cyclo[CCHCHCHCH]_ad + O_ad → cyclo[CCCHCHCH]_ad + OH_ad on the (100) surface of Rh; optB88-vdW//rev-vdW-DF2 (remark: the same calculation in rev-vdW-DF2 missed its lab check); ΔE‡ from the separately adsorbed reactants 1.21 eV
the reaction CH3OH* + I* → CH3O* + HI* on Mo(110) precovered with 5.3 I per nm², 1.12 nm² cell; rev-vdW-DF2 (remark: this method missed its lab check on clean surfaces' barriers; the layer rearranges into a higher form than its reference, and a lower one may exist); ΔE‡ from the separately adsorbed reactants 1.37 eV; reverse activation barrier from the separately adsorbed products 0.72 eV; change in apparent activation energy relative to the clean surface, both measured from the gas phase 1.14 eV
elementary step ZrBr4(ads) + AlH3(ads) → AlH3Br(ads) + ZrBr3(ads) on Al-terminated D0_23 ZrAl3(110); r²SCAN+rVV10//rev-vdW-DF2 (remark: the same calculation in rev-vdW-DF2 missed its lab check; the barrier may be too low, as DFT didn't follow the whole path; a much lower path may exist); ΔE‡ from the separately adsorbed reactants 1.54 eV
SiCH3(a) + H(a) → CH4(a) + Si(a) on Pt(111); rev-vdW-DF2 (remark: this method missed its lab check); ΔE‡ from the separately adsorbed reactants 2.16 eV